Calculated properties

| Formula | System | Method | Remark | Result |
|---|---|---|---|---|
| amorphous HfO2 with 6.7 F atoms/nm² | Cl atom (bonded to Al) of intact adsorbed AlCl3, at a coverage of 0.84/nm² | HSE06 ΔSCF on r2SCAN+rVV10 geometries | not checked against measurements; one small patch, and a learned potential made the glass; the surface is metastable, as it has a lower form | Cl 2p3/2 core-electron binding energy shift (ΔCEBE) relative to Cl bound to Al in an isolated AlCl3 molecule -0.80 eV |
| hydroxylated α-cristobalite SiO2(101) (single silanols, 4.9 OH/nm²) | Cl atom (in Cl3HSW; bonded to W; accepting 2 H bonds from O; one of 3 alike) of the adsorbed product of the step O-WCl4* + H2S → O-WCl3(SH)* + HCl (earlier: WCl5 binds at O-H and loses Cl as HCl), at a coverage of 0.61/nm² | PBEsol ΔSCF on r2SCAN+rVV10 geometries | not checked against measurements; the product may have lower forms | Cl 2p3/2 core-electron binding energy shift (ΔCEBE) relative to Cl bound to H in an isolated HCl molecule -2.21 eV |